According to optB88-vdW, cubic GaIrLi2 (#216) has a theoretical bandgap energy of 0.00 eV.

According to rSCAN, cubic zinc monoselenide (+2% uniaxial strain along [001], other dimensions held) has a reciprocal of the direction-averaged inverse hole effective mass of 0.274 m₀, an E(ε) − E(0) of 2.503 meV per atom and a uniaxial normal stress (compression negative) of 1.798 GPa. As measured, unstrained ZnSe (zincblende, F-43m) has a hole mass of 0.6 m_e.

According to DFT (PBE), rocksalt strontium monoxide (#225) has a c44 of 54.40 GPa, a Hill-averaged Poisson ratio of 0.232, a polycrystalline longitudinal sound velocity of 5.689 km s⁻¹, an aggregate shear-wave velocity VS of 3.360 km s⁻¹ and an elastic-constant Debye temperature TD of 426.8 K. In the lab, it shows a C44 of 55.6 GPa (298 K), a Poisson's ratio of 0.21 (cubic, 293 K, polycrystal average from single-crystal data), a longitudinal speed of sound of 5.674 km/s (rock salt, single crystal, 300 K, Hill average from single-crystal constants, ultrasonic pulse), a transverse speed of sound of 3.43 km/s (rock salt, polycrystal) and a Debye temperature of 437.8 K (rock salt, 298 K, from elastic constants, Hill average of single-crystal elastic constants, ultrasonic pulse).

At the DFT (PBE) level, tetragonal AlBP2 (#115) (-2.25% biaxial strain in the (110) plane) shows an E(ε) − E(0) of 11.07 meV per atom and a mean in-plane stress σ∥ (positive = tensile) of -5.007 GPa.